Computed values

[DFT (LDA)] PtCs2F4Cl2 (100) (space group I4/mmm), 7.0 Å film (remark: doubtful: it includes the strain energy of another functional's geometry): surface energy γ = 0.19 J m-2
[DFT-PBEsol] Ni (nickel) (space group Fm-3m), Be_{Ni} center, 1 in 27: density of electronic states g(E) within roughly 0.4 eV on either side of the Fermi level = 1.465 states/eV per atom, spin polarisation in the vicinity of the Fermi level = -58.08 %, total spin moment per cell = 14.64 μB, largest on-site spin moment = 0.633 μB
[r2SCAN+SOC] Ag7Pd2 (10-10) (space group P-31m), 4.3 Å film (remark: doubtful: it includes the strain energy of another functional's geometry): surface energy γ = 1.27 J m-2
[rVV10] ZrHf2S2Se4 (space group C2/m), freestanding sheet, 1 layer: hole effective mass (harmonic mean over directions) = 0.198 m_e
[DFT-PBEsol] Al3MnY (space group Pm-3m): average volume per atom = 18.3 A^3/atom
[r2SCANh+SOC] AlGaNP (space group Cm), Sb_{P} center (site 2 of 3), 1 in 9: calculated widest gap in the density of states around E_F = 0.475 eV, calculated E_LUMO − E_HOMO = 0.475 eV
[DFT-PBEsol] BiSb3Si6S18 (space group P3) (remark: doubtful): hole effective mass (harmonic mean over directions) = 1.501 m_e
[DFT (r2SCAN)] CuTiGeSi (100) (space group P4/nmm), 9.0 Å film: density of electronic states g(E) within roughly 0.2 eV on either side of the Fermi level = 0.627 states/eV per atom
[GAM] Cr3Si-type PtMo3: bulk modulus B = 254 GPa
[HISS] GaZn5Ca6 (space group Cmmm): calculated E_gap = 0.00 eV
[HISS] Rh2SrB2N (space group I4/mmm), B_{N}^× center, 30-atom cell: density of electronic states g(E) within roughly 0.4 eV on either side of the Fermi level = 0.196 states/eV per atom
[DFT (r2SCAN)] AcScTeO6 (space group P312): electron effective mass = 0.54 m_e
[DFT (r2SCAN)] TaAs2 (tantalum diarsenide) (space group C2/m), Zr_{Ta} center, 6.25% Zr: lattice parameter a = 9.379 Å, lattice parameter b = 3.419 Å, unit-cell parameter c = 7.833 Å, mean distance between the dopant and its 11 nearest neighbours = 2.906 Å, relative change in volume per atom = 0.641 %
[HLE17] AlAgPtRu (space group F-43m): density of electronic states g(E) within roughly 0.4 eV on either side of the Fermi level = 0.775 states/eV per atom
[DFT (r2SCAN)] Cd4Hg3S6Se (space group R3m): lattice parameter a = 4.197 Å, unit-cell parameter c = 71.94 Å
[SevenNet-0 (machine-learned potential)] Cu3Ni3Co (space group R3m): polycrystalline shear modulus in the Voigt-Reuss-Hill approximation = 51.92 GPa, Hill-averaged Young's modulus = 142.1 GPa, C11 = 279.4 GPa, C12 = 156.5 GPa, C13 = 119.8 GPa, C33 = 278.0 GPa
[TM] SnZnCo (100) (space group Ama2), 10.3 Å film: calculated E_gap = 0.00 eV
[HISS] Mo3Nb2N5 (space group P-6m2): density of electronic states g(E) within roughly 0.4 eV on either side of the Fermi level = 0.366 states/eV per atom
[DFT-PBEsol] Ni5FeMn4 (space group P2/m): average volume per atom = 10.5 A^3/atom
[vdW-DF-C09] ordered GaP0.125As0.875 (space group P2), In_{Ga} center (site 3 of 4), 1 in 16 (remark: doubtful: it includes the strain energy of another functional's geometry): substitution energy = 0.40 eV
[vdW-DF2] Ga3Y10Sb3 (space group P-62m), H_{i}^× center, 32-atom cell: density of electronic states g(E) within roughly 0.4 eV on either side of the Fermi level = 0.767 states/eV per atom
[HISS] Y5Si3 (space group P63/mcm): density of electronic states g(E) within roughly 0.4 eV on either side of the Fermi level = 0.409 states/eV per atom
[DFT (r2SCAN)] Al2Ga3InN6 (space group C222), Mg_{Al} center, 1 in 4: lattice parameter a = 4.573 Å, lattice parameter b = 13.72 Å, unit-cell parameter c = 4.548 Å, mean distance between the dopant and its 4 nearest neighbours = 2.053 Å, relative change in volume per atom = 1.858 %
[DFT-PBEsol] AlAg2Au5 (100) (space group Pbam), 5.6 Å film: density of electronic states g(E) within roughly 0.2 eV on either side of the Fermi level = 0.378 states/eV per atom